formula & symmetry & method & magnetic moment [μB per atom] \\
\hline
Na2ZnSi2O6 & Fdd2 & r²SCAN & 0.00 \\
MnMoO$_4$ & No. 15 & r²SCAN+U & 0.21 \\